Computed values

HISS predicts that a neutral Ir monovacancy (V_Ir) (site 1 of 2) in Mg2Ir3Zn3 in Amm2 (supercell of 24 atoms) has an electronic DOS in a window of about ±0.4 eV centered on the Fermi energy of 0.274 states/eV per atom. r2SCAN+SOC predicts that Au substituting for Cu (site 1 of 2) in PtCu6Zn in P-6m2 (1 in 18) has an electronic DOS in a window of about ±0.4 eV centered on the Fermi energy of 0.334 states/eV per atom. HSE06 gives vanadium-site W (W_V) in Ti4VGe3 in C2/c (substitution level 1/4) an electronic DOS in a window of about ±0.4 eV centered on the Fermi energy of 0.456 states/eV per atom. HISS predicts that Hf2WAl2Ga in C2/m has an electronic DOS in a window of about ±0.4 eV centered on the Fermi energy of 0.403 states/eV per atom, a Hill shear modulus of 110.8 GPa, an E_Hill of 270.9 GPa, a ΔE_mix vs. R-3m Hf2WAl3 and R-3m Hf2WGa3 of -9.637 meV atom⁻¹, a Poisson's ratio (Voigt–Reuss–Hill average) of 0.223 and a polycrystalline P-wave velocity of 5.388 km/s. r2SCAN+SOC gives a neutral Sr monovacancy (V_Sr) (site 2 of 3) in Ba2Sr8Mg in P4/mmm (supercell of 33 atoms) an electronic DOS in a window of about ±0.4 eV centered on the Fermi energy of 1.436 states/eV per atom. HSE06 gives a neutral vanadium antisite on the Nb site in NbVC in C2/m (supercell of 36 atoms) an electronic DOS in a window of about ±0.4 eV centered on the Fermi energy of 0.333 states/eV per atom. optB88-vdW gives Sr-site Ba (Ba_Sr) in SrZn2Al6 in P4/mmm (substitution level 1/4) (remark: doubtful) an electronic DOS in a window of about ±0.4 eV centered on the Fermi energy of 0.422 states/eV per atom. HSE06 gives B-site C (C_B) in Sc3TlB in R-3m (substitution level 1/7) an electronic DOS in a window of about ±0.4 eV centered on the Fermi energy of 0.580 states/eV per atom. OFR2 gives Te-site Br (Br_Te) (next to 1 Ti and 2 Zr) in ordered Hf0.25Zr0.5Ti0.25Te2 in P2/m (substitution level 1/16) an electronic DOS in a window of about ±0.4 eV centered on the Fermi energy of 0.402 states/eV per atom. r2SCAN+D3(BJ) gives a neutral Mg monovacancy (V_Mg) in MgWPd6 in P4/mmm (supercell of 32 atoms) an electronic DOS in a window of about ±0.4 eV centered on the Fermi energy of 0.450 states/eV per atom. HSE06 gives Sr3Cu3Zn8 in Immm an electronic DOS in a window of about ±0.4 eV centered on the Fermi energy of 0.379 states/eV per atom, a Hill shear modulus of 23.35 GPa, an E_Hill of 58.51 GPa and a Poisson's ratio (Voigt–Reuss–Hill average) of 0.253. r2SCAN+SOC predicts that Ti-site Ga (Ga_Ti) in Ti3Pt in Pm-3n (substitution level 1/24) has an electronic DOS in a window of about ±0.4 eV centered on the Fermi energy of 1.082 states/eV per atom.